Calculated properties

Formula  Symmetry  System  Functional  Result
H1 Rh2 Zn2  Cmce, #64  -  DFT-r2SCAN  modulus of elasticity in shear 72 GPa; modulus of elasticity in tension 190 GPa
Al1 Fe2 Mn1  P4/mmm, #123  -  DFT-r2SCAN  spin-spiral stabilization energy relative to the most stable collinear configuration 0.0 meV per magnetic atom; spin-spiral twist rate q 0 ° per nm; angular deviation δθ from collinearity for the nearest twisted spin pair in the magnetic spiral 0.00 deg; portion of the energy cost of twisting the magnetic order offset by frustrated couplings 90 %
B2 La1 Rh3  P6/mmm, #191  -  DFT-r2SCAN  crystal density 9.52 g cm⁻³; energy above the lowest-energy combination of other phases 20 meV atom⁻¹; cohesive energy Ec 6.14 eV per atom; DOS(EF) 0.49 per eV per atom
Cu1 Ni4 Pd3  P4/mmm, #123  double counting: fixed, bands: pbesol, kelvin: 600  PBEsol+DMFT at 600 K with a fixed double counting, paramagnetic  charge gap of the paramagnetic DMFT solution 0.0 eV; DMFT mass enhancement 2.20; electronic specific heat coefficient γ per formula unit from dynamical mean-field theory 120.1 mJ/(mol K²); largest screened local moment along one axis from paramagnetic DMFT 0.46 Bohr magnetons; maximum DMFT instantaneous local moment √⟨m_z²⟩ 1.06 Bohr magnetons